Computed values

PBEsol run on Ba2TeH2 (#139) finished: K_0 = 34 GPa
r²SCAN run on ScVPd14 (#123), neutral Pd vacancy (site 3 of 5), 32-atom host supercell, chemical potentials taken from the elemental phases finished: defect formation energy = 1.62 eV